Calculated properties

* CsPdO$_6$I [P312]: DD-r2SCANH calculated energy band gap 4.0 eV
* CSi$_5$ [P$\bar{3}$m1]: PET-OMAD-S (machine-learned potential) mean atomic volume 18 Å3/atom